First-principles data

With r2SCAN meta-GGA, we obtain for a neutral vacancy on the Co sublattice in FeCoPt2 (P4/mmm) (at the Co-rich extreme) a defect formation enthalpy ΔHf of 1.33 eV.

With r²SCAN+D4, we obtain for the Sb2OSe2 (0 0 1) surface (P4/nmm) a WF of 4.44 eV.

Calculations on Zr5CSb3 (P63/mcm) with r2SCAN meta-GGA yield a surface energy for the energetically favored orientation and termination of 0.93 J/m2 and a Φ (lowest-energy face, lowest-energy termination) of 4.94 eV.

With HSE06 hybrid DFT, we obtain for BaYCuTe3 (Cmcm) a calculated bandgap of 1.24 eV.

With r²SCAN+rVV10, we obtain for PtCr2O8 (C2/m) a ρ of 5.14 g/cm^3, a decomposition energy (negative if stable) of 27 meV/atom and a crystal binding energy relative to isolated atoms of 4.70 eV atom⁻¹.

Calculations on the (013) surface of TaWB2 (Amm2) with r2SCAN meta-GGA yield a surface formation energy of 3.03 J/m2.

Calculations on the GeTe2 (11-21) surface (P-3m1) with r²SCAN+rVV10 yield a WF of 4.89 eV.

Calculations on the CuCdGaS3 (3 1 0) surface (C2221) (against: water) with HSE06, as a correction to r²SCAN+rVV10 yield an ionisation energy calculated with HSE06 of 5.96 eV and an electron affinity χ calculated with HSE06 of 4.03 eV.

With the study of doping limits (r²SCAN, against HSE06's band edges), we obtain for tetragonal In2S3 an n-type pinning energy below the CBM of -0.49 eV and an E_pin(p-type) − E_VBM of 1.02 eV.

Calculations on Cs2AgNbSe4 (Fddd) with r²SCAN+rVV10 yield a shear modulus of 7 GPa and a tensile modulus of 18 GPa.

Calculations on SrGa2O4 (P21) with HSE06 hybrid DFT yield a calculated bandgap of 4.81 eV. Experimentally, SrGa2O4 (phase not stated) has an optical gap of 4.7 eV (optical absorption).

Calculations on CuCd2GaTe4 (I-42m) with r²SCAN+rVV10 yield a DOS effective mass of electrons mde of 0.09 m_e, a m*_DOS,h of 1.65 m_e, a smallest splitting between the lowest and next conduction bands near the conduction band minimum of 1.38 eV, a lightest principal electron mass of 0.09 m_e, a heaviest principal electron mass of 0.10 m_e and a splitting between the spin-up and spin-down conduction band minima of 0.00 eV.

Calculations on TaMo5 (C2/m) with r2SCAN meta-GGA yield a total magnetic moment per atom of 0.00 μ_B/atom.

Calculations on interstitial Ne in wurtzite AlN (P63mc) with r2SCAN meta-GGA yield a binding energy of a single interstitial Ne atom of -5.08 eV, a relaxation volume of one Ne interstitial of 9.1 Å3 and a M_tot(host cell + one Ne atom) − M_tot(host cell) of 0.00 Bohr magnetons.

Calculations on Cu2HgGeSeS3 (Cm) with r2SCAN meta-GGA yield an E_f of -0.36 eV atom⁻¹.

Calculations on Sr4Mg4ZnCo3(PO4)8 (P1) with r²SCAN+U yield a ρ of 3.93 g/cm^3 and a decomposition energy (negative if stable) of 11 meV/atom.

With r2SCAN meta-GGA, we obtain for a neutral vacancy on the Ho sublattice in HoPtSb (F-43m) (at the Ho-rich extreme) a defect formation enthalpy ΔHf of 4.21 eV.

Calculations on SrGa2As2O7 (R32) with HSE06+D3 yield a calculated bandgap of 5.38 eV.

Calculations on thortveitite-type Cd2As2O7 with HSE06 hybrid DFT yield a calculated bandgap of 3.71 eV.

Calculations on Sm5In2Te2 (Cmce) with r²SCAN+rVV10 yield a shear modulus of 28 GPa and a tensile modulus of 73 GPa.

Calculations on Al2S3 (R-3c) with r2SCAN meta-GGA yield a ρ of 2.89 g/cm^3 and a crystal binding energy relative to isolated atoms of 4.42 eV atom⁻¹. In the lab, Al2S3 (R-3c) shows a density of 2.36 g/cm³ (γ). In the lab, Al2S3 (P61) shows a cohesive energy of 4.59 eV per atom (heats of formation).

With r2SCAN meta-GGA, we obtain for Ru16GaSi15 (Fm-3m) a ρ of 8.81 g/cm^3, a decomposition energy (negative if stable) of 5 meV/atom, a crystal binding energy relative to isolated atoms of 6.07 eV atom⁻¹ and an electronic density of states at the Fermi level N(EF) of 0.13 per eV per atom.

With r²SCAN+rVV10, we obtain for PdB12S11O54 (P1) an atomic volume of 10.5 Å³ per atom.

With HSE06 hybrid DFT, we obtain for ScMoO4 (P-1) (no spin) a calculated minimum direct band gap of 2.02 eV and a ρ of 4.98 g/cm^3.